| Compound | Space group | System | Method | Substitution energy [eV] |
|---|---|---|---|---|
| cubic Fr2KFeF6 | Fm-3m, cubic | Ca_{K} center, 1 of 4 replaced | DFT (PBEsol) | -2.41 |